{"compound": "Al2S6TaZn", "space_group": "No. 2", "method": "r2SCAN+rVV10", "calculated density [g/cm3]": 4.16, "formation energy with respect to competing phases [meV per atom]": 163, "atomization energy per atom [eV per atom]": 4.65}
{"compound": "CrTa17N9", "space_group": "Cm", "method": "DFT (r2SCAN)", "calculated density [g/cm3]": 15.16, "formation energy with respect to competing phases [meV per atom]": 67, "atomization energy per atom [eV per atom]": 7.69}
{"compound": "Co5Ge", "space_group": "No. 11", "method": "DFT (r2SCAN)", "calculated density [g/cm3]": 8.97, "formation energy with respect to competing phases [meV per atom]": 85, "atomization energy per atom [eV per atom]": 4.54, "density of states at the Fermi level [per eV per atom]": 0.73}
{"compound": "PdAgGa2", "space_group": "P21", "method": "DFT (r2SCAN)", "calculated density [g/cm3]": 9.24, "formation energy with respect to competing phases [meV per atom]": 57, "atomization energy per atom [eV per atom]": 3.45, "density of states at the Fermi level [per eV per atom]": 0.31}
{"compound": "As3Cr2Y", "space_group": "No. 167", "method": "r2SCAN+rVV10", "calculated density [g/cm3]": 5.91, "formation energy with respect to competing phases [meV per atom]": 183, "atomization energy per atom [eV per atom]": 4.20, "density of states at the Fermi level [per eV per atom]": 0.21}
{"compound": "MoO7Pt2", "space_group": "No. 14", "method": "DFT (r2SCAN)", "calculated density [g/cm3]": 8.99, "formation energy with respect to competing phases [meV per atom]": 88, "atomization energy per atom [eV per atom]": 4.78}
{"compound": "CrNbO5", "space_group": "Pnma", "method": "r2SCAN+U+rVV10", "calculated density [g/cm3]": 3.29, "formation energy with respect to competing phases [meV per atom]": 123, "density of states at the Fermi level [per eV per atom]": 0.18}
{"compound": "Hf2O5Zn", "space_group": "No. 63", "method": "DFT (r2SCAN)", "calculated density [g/cm3]": 7.81, "formation energy with respect to competing phases [meV per atom]": 84, "atomization energy per atom [eV per atom]": 6.73}
{"compound": "Cu4IrO4", "space_group": "No. 25", "method": "DFT (r2SCAN)", "calculated density [g/cm3]": 8.57, "formation energy with respect to competing phases [meV per atom]": 44, "atomization energy per atom [eV per atom]": 4.43, "density of states at the Fermi level [per eV per atom]": 0.16}
{"compound": "AgScSe5Zn3", "space_group": "No. 31", "method": "r2SCAN+rVV10", "calculated density [g/cm3]": 5.53, "formation energy with respect to competing phases [meV per atom]": 49, "atomization energy per atom [eV per atom]": 3.56}
{"compound": "Be7B2C3", "space_group": "R3m", "method": "DFT (r2SCAN)", "calculated density [g/cm3]": 2.47, "atomization energy per atom [eV per atom]": 5.25}
{"compound": "Se5Sr3Zr", "space_group": "No. 187", "method": "DFT (r2SCAN)", "calculated density [g/cm3]": 4.40, "formation energy with respect to competing phases [meV per atom]": 228, "atomization energy per atom [eV per atom]": 4.52, "density of states at the Fermi level [per eV per atom]": 0.05}